We ran DFT (PBEsol) on hexagonal Sc5Si3 (P63/mcm) and found that its density of states within about 0.4 eV of the Fermi energy is 0.702 states/eV per atom.

We ran DFT (PBEsol) on tetragonal MnFeNi4Pt2 (I4/mmm) and found that its density of states within about 0.4 eV of the Fermi energy is 0.881 states/eV per atom, its spin polarisation of the electronic states near the Fermi level is -16.71 %, its maximum atom-resolved spin moment is 3.280 μ_B and its excess enthalpy over a mechanical mixture of Fm-3m MnFeNi6 and Fm-3m MnFePt6 is -36.38 meV atom⁻¹.

We ran rSCAN on rhombohedral Hf2Zr2TiN5 (R-3m) and found that its density of states within about 0.4 eV of the Fermi energy is 0.341 states/eV per atom.

When I at the Se position (I_Se) in famatinite-type Cu3SbSe4 (1 out of 16) is calculated with DFT (PBE), the density of states within about 0.4 eV of the Fermi energy is 0.462 states/eV per atom.

When Se at the As position (Se_As) in rhombohedral InAlAsSb (R3m) (1 out of 7) is calculated with DFT (PBEsol) (remark: doubtful), the density of states within about 0.4 eV of the Fermi energy is 0.138 states/eV per atom.

When cubic YPtCu4 (F-43m) is calculated with DFT (LDA), the density of states within about 0.4 eV of the Fermi energy is 0.482 states/eV per atom.

When hexagonal WN (P63mc) is calculated with DFT (r2SCAN), the density of states within about 0.4 eV of the Fermi energy is 0.654 states/eV per atom.

We ran DFT (PBEsol) on monoclinic AgCuNiSn (Pm) and found that its density of states within about 0.4 eV of the Fermi energy is 0.444 states/eV per atom.

When orthorhombic TiTaSi4 (Amm2) is calculated with DFT (PBEsol), the density of states within about 0.4 eV of the Fermi energy is 0.419 states/eV per atom.

We ran DFT (LDA) on Sn at the Al position (Sn_Al) (site 4 of 5) in tetragonal Nb2Rh5Cu2Al5 (P4mm) (20% Sn substitution) (remark: doubtful: the average over energy may be far from the value at the Fermi level itself, and can even change the other way) and found that its density of states within about 0.4 eV of the Fermi energy is 0.463 states/eV per atom.

We ran vdW-DF-cx on the (100) surface of PtPdSi2 (Pmn21) (7.1 Å film) and found that its density of states within about 0.4 eV of the Fermi energy is 0.406 states/eV per atom.

When a neutral Ni-on-Zr antisite in ZrNi2 (Fd-3m) (24-atom cell) is calculated with DFT (PBE), the density of states within about 0.4 eV of the Fermi energy is 0.931 states/eV per atom.